Ge (Fd-3m) doped with 1.56 at.% substitutional Se (6.8×10²⁰ cm⁻³), neutral dopants in a periodic supercell, undoped r2SCAN lattice parameters, without SOC, CBM taken at L by DFT (r2SCAN) (remark: not checked against measurements; the band edge that is followed isn't the host's outermost in this method; its carriers are neither clearly free nor bound) -> computed change in Eg with doping (host-like valence edge to host-like conduction edge) -0.010 eV
P–O scission by HF2⁻(aq) in PO(OH)2-OPO(OH)2 (PSG cluster model), 3 added explicit waters, c(etchant) = 1 mol/L, along the associative path by PBE0-D3(BJ)/SMD//B3LYP-D4 (remark: this method missed its lab check) -> Gibbs free energy of the first intermediate (adduct) relative to the separated reactants at 25 °C 6.4 kJ mol⁻¹